Computed values

DFT-r2SCAN gives Co2NiCu (space group R-3m, no. 166) a width of the hyperbolic region of 0.00 eV and a mean imaginary dielectric constant ε₂ due to interband transitions at wavelengths of 800 to 2500 nm of 29.